Calculated properties

At the r²SCAN+rVV10 level, TiO2 (anatase, 8 f.u.) with Ti partially replaced by 1 Ga and 1 V (minimum-energy configuration among those examined, no residual stress, sp. gr. P-42m) (remark: not checked against measurements) shows a greatest distance of any O atom from its ideal site of 0.07 Å. According to r²SCAN+rVV10, TiO2 (anatase, 8 f.u.) with Ti partially replaced by 1 Lu and 1 Ta (most stable of the configurations tested, unstressed, P2 space group) (remark: not checked against measurements; its symmetry isn't settled) has a greatest distance of any O atom from its ideal site of 0.19 Å.